Computed values

α-aluminium oxide, nearest-neighbor Mg$_{Al}$–N$_{O}$ pair, in its lowest form at each charge
functional: HSE06
remark: the supercell may bias an open shell's anisotropy; not checked against measurements
biaxial strain coefficient of the formation energy ((001) plane, tensile strain positive) in charge state +1, Fermi energy at the valence-band maximum: -183 meV/%
rate of change of the formation energy with uniaxial-stress tensile strain along [100], q = +1, Fermi energy at the valence band edge, lowest value over orientations: -97 meV/%
maximum strain derivative of the defect formation energy over orientations, uniaxial tension along [100], charge state +1, Fermi level at the VBM: -42 meV/%

amorphous InGaZnO_x (In/Ga/Zn molar ratio 1/3/2), O atom (bonded to 1 In, 1 Ga and 2 Zn; 3.81 Å from the defect) at an O vacancy (charge 0; the missing O was bonded to 1 Ga and 3 Zn; nearest metals Zn at 1.2 Å, Ga at 1.4 Å, Zn at 3.0 Å, Zn at 3.2 Å and Ga at 3.2 Å)
functional: r²SCAN
remark: not checked against measurements; a learned potential made the glass; includes a lasting rearrangement of the glass; with the core hole its sign may differ
initial-state ΔBE(O 1s) vs. the O mean in the defect-free film: 0.40 eV
ΔE$_{B}$(O 1s, initial state) with respect to the same site in the defect-free cell: 0.35 eV

Ge–Si bond cleavage in Ge(OH)$_{3}$-SiH$_{3}$ (a cluster model of SiGe) by HF together with H$_{3}$O⁺ in aqueous solution, 3 further explicit waters, etchant at 1 mol/L, its parts already together, an alternative to the lowest path found, associative path
functional: LC-ωPBE-D3(BJ)/SMD//B3LYP-D4
remark: this method missed its lab check; ωB97M-V's barriers for Ge and SiGe are far above those from measured etch rates
Gibbs free energy of activation ΔG‡ at 25 °C for the greatest climb from the reactants or any previously reached minimum: 212.5 kJ mol⁻¹

uncoated NiAl(110) substrate, ordered monolayer of the thiol C7H8S (R-SH → RS* + ½ H2, R = benzyl)
functional: optB88-vdW on rev-vdW-DF2 geometries
remark: not checked against measurements; a small difference, which magnifies errors
ΔE$_{rxn}$ per additional molecule for a coverage change from 3.46 to 4.33 nm⁻² (exothermic if negative): -1.7 eV

reaction Sc(N(CH3)2)3* → Sc(CH3NCH2)(N(CH3)2)2* + H* on Al/Sc-terminated Al3Sc(111) precovered with 3.4 CH3CH(CH2)CH3 per nm², 2.03 nm² cell
functional: RPBE//rev-vdW-DF2
remark: the reactant is unbound in this method, so this means little
activation energy from the adsorbed reactant: 4.44 eV

Ga on As's site near the interface of Al2O3 on cation-terminated In0.5Ga0.5As(001), 7.9 Å into the In0.5Ga0.5As from interface 2, the lower cation-terminated (001) face of In0.5Ga0.5As against Al2O3, at a site bonded to 2 Ga + 2 In, Fermi level at the VBM of In0.5Ga0.5As, against α-Ga and grey As
functional: HISS
remark: one site in one model; not converged with the cell's size; a hybrid's energy for a metal is a doubtful reference; not checked against measurements
E$_{form}$(q = +2): 2.78 eV

transition state of the gas-phase reaction Hf(MeCp)2(CH3)2 + HOSiH2OSiH2OH → Hf(OSiH2OSiH2OH)(MeCp)2(CH3) + CH4, singlet path, step 2 of 2; path: direct proton transfer from the second OH; second reactant: a molecular model of a pair of neighbouring silanols; surface modeled: silica
functional: ωB97X-D3(BJ)
Hf–O distance (bond formed in the reaction): 2.38 Å
Mayer bond order for the hafnium–oxygen bond established in the course of the reaction: 0.42
H–C distance (bond formed in the reaction): 1.10 Å
Mayer bond order for the hydrogen–carbon bond established in the course of the reaction: 0.99
H–O distance (bond formed in the reaction): 1.17 Å
Mayer bond order for the hydrogen–oxygen bond established in the course of the reaction: 0.48

beta-Ga2O3 (C2/m), Sn on Ga's site next to Zn on Ga's site, charge 0, on the Ga site with 6 O at 1.94 to 2.07 Å, atom: O with 1 Ga at 1.83 Å, 1 Sn at 1.99 Å and 1 Zn at 2.06 Å, 2.0 Å from the defect
functional: r²SCAN ΔSCF
remark: such values missed their lab check
O 1s core-level shift relative to the same site in the perfect crystal: -0.04 eV
O 1s core-level binding energy shift relative to the average over O sites in the perfect crystal: -0.26 eV
initial-state contribution to the O 1s core-level shift relative to the same site in the perfect crystal: 0.03 eV
screening contribution to the O 1s binding-energy shift with respect to the corresponding site in the pristine crystal: -0.07 eV

initially bare rutile SnO2(110), after replacing 7.0 O per nm² by 2 Br each, 1.29 nm² cell
functional: r²SCAN+rVV10
remark: a rebuilt layer, which a real surface needn't reach; sensitive to the slab's thickness
valence band edge of the top half of the slab, referenced to the vacuum level: -7.29 eV
E$_{LUMO}$ − E$_{vac}$ for the upper half of the slab: -5.65 eV

ZB indium(III) phosphide, nearest-neighbor S$_{P}$–H$_{i}$ pair, charge 0, C3v symmetry, further mode above the host's phonon bands: the highest of 3, largest on a P with 4 In and 1 H as neighbours
functional: r²SCAN
remark: the structure may be metastable in r2SCAN
harmonic frequency ω: 355 cm-1

bare (111) surface of cubic bixbyite Y$_{2}$O$_{3}$, C atom (in C2H5S; bonded to 2 H, C and S) of reacted EtSH (split into C2H5S (on Y) and H (on O)), coverage 0.52 per nm²
functional: PBEsol ΔSCF on r²SCAN+rVV10 geometries
remark: not checked against measurements; other products may be lower
core-level C 1s binding-energy shift relative to C bonded to 2 H, C and S in gaseous EtSH: -1.40 eV

aqueous reaction H2O2 + H16Ge10 (SMILES [GeH2]1[GeH]2[GeH2][GeH]3[GeH2][GeH]1[GeH2][GeH]([GeH2]2)[GeH2]3) → H2O + H16Ge10O (SMILES [O]1[GeH2][GeH]2[GeH2][GeH]3[GeH2][GeH]1[GeH2][GeH]([GeH2]2)[GeH2]3), undissociated molecules at 1 mol/L in pure water, no explicit solvent
functional: ωB97M-V/SMD//B3LYP-D4
remark: checked against only a few measurements
free energy of reaction ΔG$_{r}$ (T = 25 °C): -325.7 kJ mol⁻¹
electronic energy change of the reaction: -338.8 kJ mol⁻¹

(0001) surface of β-Si$_{3}$N$_{4}$ bearing 6.0 NH$_{2}$ and 6.0 NH per square nanometer, band of the symmetric N-H stretch of NH2 bonded to Si (one mode per cell) at the reacting site after the step N-H* + Hf(NEtMe)4 → N-Hf(NEtMe)3* + HNEtMe, 1.5 nm² cell
functional: PBEsol
remark: the product may have lower forms
mean bond length ⟨r⟩ of the stretching bonds: 1.024 Å

wurtzite ZnO(10$\bar{1}$0) fluorinated to 11.9 F/nm², F atom (in ClF; bonded to Cl) of reacted ClF3 (split into ClF2 (on O and Zn) and F (on Zn)), coverage 0.75 per nm²
functional: r²SCAN ΔSCF on r²SCAN+rVV10 geometries
remark: its lab check passed, but had no case like this; the surface is metastable, as it has a lower form; other products may be lower; less sure, as electrons probably drifted into a level that the hole pulls down
BE(F 1s) relative to E$_{vac}$ of the surface prior to adsorption (single-line experimental calibration): 692.77 eV

amorphous InGaZnO_x (In/Ga/Zn molar ratio 5/1/3), In atom (bonded to 6 O; 2.60 Å from the defect) at an O vacancy holding two H (charge +2; as one H on metal and a hydroxyl; the missing O was bonded to 2 In and 2 Zn; nearest metals In at 1.9 Å, Zn at 2.1 Å, Zn at 2.2 Å, In at 2.6 Å and Zn at 3.7 Å)
functional: LAK on r²SCAN geometries
remark: such values missed their lab check, which had only other elements; a learned potential made the glass; the sign means little, as η is near 1
¹¹⁵In C_Q: 114 MHz

amorphous Ni72Al18O10, melt-quenched, begun with parallel moments
functional: PBEsol
remark: its elements have begun to separate, so it may depend on the cell's size; a learned potential made the glass
shortest O–O distance: 2.38 Å
O–Al distance of closest approach: 1.76 Å
O–Ni distance of closest approach: 1.84 Å
shortest Al–Al distance: 2.64 Å
Al–Ni distance of closest approach: 2.27 Å
shortest Ni–Ni distance: 2.21 Å